{"formula": "Si3N4", "case": "N primary knock-on atom (PKA), β-Si3N4 type, PKA site: off 3-fold axes, CN = 3 (Si), cell: 182 atoms, 0 K, recoil tilt from a bond (PKA→neighbor) ≈ 3°, angle to a bonded neighbor = 3°, to c = 90°, impact parameter b = 0.1 Å for Si at 1.7 Å along the recoil direction, E_PKA = 46.9 eV, one trajectory", "xc": "HSE06 on r2SCAN geometries", "remark": "not checked against measurements", "max. PE over trajectory frames (perfect lattice taken as zero) [eV]": 35.47}
{"formula": "Y-doped polar orthorhombic ZrO2 (Pca2₁) with Y on 12.5% of cation sites, compensating vacancies on 3.12% of O sites, and the dopants filling adjacent cation planes normal to b in turn", "case": "no applied stress, Zr28Y4O62 model cell, single-domain crystal, axis convention: 1 the longest axis, 3 parallel to P on the fluorite-referenced branch", "xc": "r²SCAN", "remark": "not checked against measurements; the polar phase is strongly distorted", "e31 [C m⁻²]": -0.71, "e32 [C m⁻²]": -1.13, "e15 [C m⁻²]": 0.00, "e24 [C m⁻²]": 0.81}
{"formula": "VSi2", "sg": "P6222, hexagonal", "case": "P interstitial (P_i)", "xc": "r²SCAN", "remark": "not checked against measurements", "E_f − E_f,min for P sites, V-rich limit bounded by zero native defect formation energy [eV]": 4.87, "E_f − E_f,min for P sites, Si-rich limit bounded by zero native defect formation energy [eV]": 3.12, "relative formation energy of P (most stable site = 0) at chemical potentials midway between the two limits [eV]": 3.99}
{"formula": "bare TiN(100)", "case": "TiI4 adsorbed, 1.16 nm² cell", "xc": "RPBE//r2SCAN+rVV10", "remark": "not checked against measurements", "molecular adsorption energy (negative if bound) [eV]": -1.82}
{"formula": "Ru(cyclo[CH2CHCHCHCHCH])(C6H6) adsorbed on Ru/Si-terminated CsCl-type RuSi(110)", "xc": "RPBE//rev-vdW-DF2", "remark": "the same calculation in rev-vdW-DF2 missed its lab check", "formation energy, ΔE_form, using solid Ru, CH4 gas and H2 gas as references [eV]": 16.78}
{"formula": "Ru(chd)(CO)3 adsorbed on Ru(10-11)", "case": "chd: 1,3-cyclohexadiene", "xc": "detailed balance with unit sticking on r2SCAN+rVV10//rev-vdW-DF2", "remark": "the same calculation in rev-vdW-DF2 missed its lab check on binding energies; some starts fell apart, so it may be short-lived", "log10(k_des/s⁻¹) at 200 °C": -36.5, "log10(k_des/s⁻¹) at 300 °C": -26.7, "log10(k_des/s⁻¹) at 400 °C": -19.8}
{"formula": "gaseous CuCl(C2Me2)", "case": "name: (2-butyne)chlorocopper", "xc": "ωB97M-V//ωB97X-D3(BJ)", "remark": "not checked against measurements", "EA_ad [eV]": 0.45, "VDE (anion) [eV]": 2.34}
{"formula": "a 6-atom Mo cluster on bare C54-TiSi2(001)", "case": "lowest form found, unreacted with the surface", "xc": "RPBE", "remark": "the same calculation in r2SCAN+rVV10 missed its lab check; rests on an intact structure that is metastable against reacting with the surface; the thin slab distorts; the surface is metastable, as it has a lower form", "average adatom–adatom binding energy per atom of the cluster, isolated-adatom reference (positive = attractive) [eV]": 0.76, "E_detach (one atom to an isolated adatom) [eV]": 0.62, "energy per atom above the bulk-metal reference [eV]": 1.08, "energy released per atom on forming the adsorbed cluster from free gas-phase atoms (positive if exothermic) [eV]": 4.57, "splitting energy into 4-atom + 2-atom adsorbed clusters [eV]": 0.72, "splitting energy into 3-atom + 3-atom adsorbed clusters [eV]": 1.38}
{"formula": "gas-phase dissociative electron attachment e⁻ + CuCp(CNMe) → Cu(CNMe) + Cp⁻", "case": "CNMe: methyl isocyanide", "xc": "B2GP-PLYP-D3(BJ)//ωB97X-D3(BJ)", "remark": "not checked against measurements", "thermodynamic threshold (T = 0 K) [eV]": 2.11}
{"formula": "ZrO2 with the monoclinic P21/c structure, Gd acceptors on 6.25% of the cation sublattice, O-site vacancies (1.56%) providing charge compensation", "case": "polar-phase (001) in-plane lattice, ε∥ = -2%, this phase in its lowest-energy epitaxial orientation, single quasirandom Zr30Gd2O63 supercell", "xc": "PBEsol", "remark": "not checked against measurements", "smallest pseudocubic lattice constant [angstrom]": 4.975, "intermediate pseudocubic lattice parameter [angstrom]": 5.157, "longest pseudocubic lattice constant [angstrom]": 5.417}
{"formula": "gas-phase reaction SiCl(CH3)3 + Si(OCH3)(OSiH3)3 → Si(CH3)3(OSi(OSiH3)3) + CH3Cl", "case": "second reactant: a molecular model of a methoxy group; surface modeled: silica", "xc": "PW6B95-D3(BJ)//ωB97X-D3(BJ)", "remark": "not checked against measurements", "298 K reaction enthalpy [kJ mol⁻¹]": -43.9}
{"formula": "amorphous In-Ga-Zn oxide (In:Ga:Zn = 1:3:6)", "case": "random O atom, defect-free", "xc": "r2SCAN with half a core hole", "remark": "such values missed their lab check; a learned potential made the glass", "O K-edge XAS leading-edge position at a cross section of 0.25 Mb, averaged across 32 absorbing sites, with 1 eV broadening and energies calibrated to the measured ZnO peak [eV]": 532.26, "lowest O K-edge XAS onset energy among 32 sites (at a cross section of 0.25 Mb, broadened by 1 eV, aligned to the experimental ZnO peak) [eV]": 531.31, "max E_onset of the O K edge (32 sites, σ_abs = 0.25 Mb, broadening 1 eV, aligned to exp. ZnO peak) [eV]": 533.34, "1σ width of the distribution of O K-edge absorption onset energies over 32 sites [eV]": 0.50, "site-averaged oxygen K-edge X-ray absorption onset for the 4 atoms bound to 2 gallium and 1 zinc (taken at 0.25 Mb after 1 eV broadening and calibration to the experimental peak of ZnO) [eV]": 532.54, "site-averaged oxygen K-edge X-ray absorption onset for the 3 atoms bound to 1 gallium and 2 zinc (taken at 0.25 Mb after 1 eV broadening and calibration to the experimental peak of ZnO) [eV]": 532.26}
{"formula": "alpha-quartz SiO2", "sg": "P3221", "case": "Cd on Si's site, net spin 0 μB at charge 0 and 1 μB at charge -1", "xc": "r²SCAN", "remark": "it has rearranged away from the named sites", "ΔQ (0/-1) [amu^½ Å]": 18.71, "peak atomic displacement for the 0/-1 charge-state pair [angstrom]": 1.90}
{"formula": "amorphous Zr2Al2O7", "case": "one He atom, at one cell's lowest site, centred 2.29 Å from the nearest atom of the undisturbed glass, closest contact He to O 2.38 Å, at rest", "xc": "r2SCAN+rVV10", "remark": "a learned potential made the glass", "highest harmonic frequency of the guest (host atoms fixed) [cm^-1]": 340, "2nd highest harmonic vibrational wavenumber of the guest in the rigid glass [cm^-1]": 270, "3rd highest harmonic normal-mode frequency of the gas species with the glass network fixed [cm^-1]": 240}
{"formula": "Br-substituted anatase TiO2(101), with 5.2 O/nm² of the initially bare surface replaced by 2 Br per O", "case": "surface area of 1.16 nm² per cell", "xc": "r2SCAN+rVV10", "remark": "a rebuilt layer, which a real surface needn't reach; from a provisional projection", "ICOHP(Br-Ti), mean for added Br bonded to 1 Ti [eV]": -4.56, "average Br–Ti ICOBI of added Br atoms coordinated to 1 Ti": 1.14}
{"formula": "amorphous Al2O3 with 7.2 F atoms/nm²", "case": "intact adsorbed HCOOH, surface coverage 0.90 nm⁻²", "xc": "r2SCAN on r2SCAN+rVV10 geometries", "remark": "one small patch, and a learned potential made the glass; the surface is metastable, as it has a lower form", "E_vac(with adsorbate) − E_vac(without adsorbate) [eV]": -0.97}
{"formula": "gas-phase dissociative ionization e⁻ + GeH3(iPr) → GeH3 + iPr⁺ + 2 e⁻", "xc": "PBE0-D3(BJ)//ωB97X-D3(BJ)", "remark": "not checked against measurements", "thermodynamic threshold (T = 0 K) [eV]": 10.27}
{"formula": "free pair of neutral tellurium and platinum atoms", "case": "lowest-energy state found, zero impact parameter, as a function of c.m. collision energy", "xc": "scalar-relativistic Hartree-Fock", "remark": "not checked against measurements", "distance of closest approach at 300 eV [angstrom]": 1.024, "distance of closest approach at 1000 eV [angstrom]": 0.767, "distance of closest approach at 3000 eV [angstrom]": 0.564}
{"formula": "Fe_Mo point defect in suspended monolayer 2H-MoSe2", "xc": "r2SCAN+rVV10", "remark": "not checked against measurements", "ΔHf of the neutral defect from bcc Fe and bcc Mo [eV]": 2.93}
{"formula": "monoclinic ZrO2", "sg": "P21/c, monoclinic", "case": "Sn atom occupying a Zr lattice site (Sn_Zr), charge +1, spin 1/2, about C1 symmetry, nucleus: Sn with 7 O at 2.03 to 2.41 Å, part of the defect, 2.17 Å from the atom with the most spin", "xc": "PBEsol on HSE06 geometries", "remark": "the isotropic part lacks core polarization", "isotropic component of the tin-119 hyperfine tensor [MHz]": 146, "axial hyperfine parameter b(¹¹⁹Sn) in A∥ = a + 2b [MHz]": 3.54}
{"formula": "hydrogen-terminated silicon (111) with one Si-H bond per top-layer atom", "case": "etch step (*Si)GeCl3 → *SiCl + GeCl2(g) (GeCl2 leaving), simulation cell of 1.15 nm²", "xc": "r2SCAN+rVV10", "remark": "this method missed its lab check on barriers", "activation barrier [eV]": 1.18, "reverse barrier from the adsorbed products [eV]": 0.74}
{"formula": "an isolated pair of neutral Hf and Pt atoms", "case": "lowest electronic state found, head-on collision, by centre-of-mass energy", "xc": "scalar-relativistic ωB97M-V", "remark": "not checked against measurements", "distance of closest approach at 300 eV [angstrom]": 0.988, "distance of closest approach at 1000 eV [angstrom]": 0.763, "distance of closest approach at 3000 eV [angstrom]": 0.580}
{"formula": "ZrCp2Me2 adsorbed on bare Cu(111)", "case": "intact molecule, surface coverage 1.14 nm^-2", "xc": "vdW-DF2", "remark": "the same calculation in r2SCAN+rVV10 missed its lab check", "adsorption energy, defined as E(adsorbate/surface) − E(surface) − E(free adsorbate) [eV]": -0.61}
{"formula": "transition state of the gas-phase abstraction Ir(MeCp)(chd) + NH2 → Ir(cyclo[C(CH2)CHCHCHCH])(chd) + NH3", "case": "doublet path; chd: 1,3-cyclohexadiene", "xc": "ωB97X-D3(BJ)", "abs(ν_imag) [cm^-1]": 1811, "Hirshfeld charge of the first reactant fragment [e]": 0.07, "net spin population on the first reactant fragment": 0.45}